Computed values

## inverse Heusler Co2NiAl
r²SCAN results
magnetic moment: 0.89 μ_B/atom

## K2SO4 (space group P63mc)
GGA-PBE results
magnetic moment: 0.00 μ_B/atom

## tetragonal Sr2ScPaO6 (space group I4/m)
GGA-PBE results
magnetic moment: 0.00 μ_B/atom

## tetragonal KCuO (space group I4/mmm)
r²SCAN results
magnetic moment: 0.00 μ_B/atom

## tetragonal Mn3Os (space group I4mm)
r²SCAN results
magnetic moment: 0.00 μ_B/atom

## tetragonal KAlTe2 (space group I4/mcm)
GGA-PBE results
magnetic moment: 0.00 μ_B/atom

## Ba2CoFeO6 (space group I4/mmm)
r²SCAN+U results
magnetic moment: 0.74 μ_B/atom

## monoclinic Ba2Ca(BO3)2 (space group C2/m)
r²SCAN+rVV10 results
magnetic moment: 0.00 μ_B/atom

## tetragonal Bi2WBr2 (space group I4/mmm)
GGA-PBE results
magnetic moment: 0.00 μ_B/atom

## LiAgF4 (space group I4/mcm)
r²SCAN results
magnetic moment: 0.00 μ_B/atom

## triclinic NiRuTaTe2 (space group P1)
r²SCAN+rVV10 results
magnetic moment: 0.00 μ_B/atom

## trigonal ScZr2H5 (space group P3m1)
r²SCAN results
magnetic moment: 0.00 μ_B/atom

## orthorhombic WO2I2 (space group Imm2)
r²SCAN+rVV10 results
magnetic moment: 0.00 μ_B/atom

## rhombohedral LiBaBe3F9 (space group R3)
r²SCAN results
magnetic moment: 0.00 μ_B/atom

## orthorhombic Bi4O5Se (space group Cmme)
r²SCAN+rVV10 results
magnetic moment: 0.00 μ_B/atom

## monoclinic MnP2O7 (space group C2)
r²SCAN+U results
magnetic moment: 0.00 μ_B/atom

## hexagonal ThO2 (space group P-62m)
r²SCAN+rVV10 results
magnetic moment: 0.00 μ_B/atom

## orthorhombic DyMoB4 (space group Pbam)
r²SCAN results
remark: 4f moments left out
magnetic moment: 0.00 μ_B/atom

## MgTi2B6 (space group R-3m)
GGA-PBE results
magnetic moment: 0.00 μ_B/atom

## orthorhombic Ag2PdCl4 (space group Cmce)
HSE results
magnetic moment: 0.00 μ_B/atom

## tetragonal MnFePt2 (space group I4/mmm)
r²SCAN results
magnetic moment: 0.00 μ_B/atom

## fluorite-type ScH2
GGA-PBEsol results
magnetic moment: 0.00 μ_B/atom

## Sr2Mg3H10 (space group C2/m)
r²SCAN results
magnetic moment: 0.00 μ_B/atom

## SrPt2Cu3 (space group P6/mmm)
r²SCAN results
magnetic moment: 0.00 μ_B/atom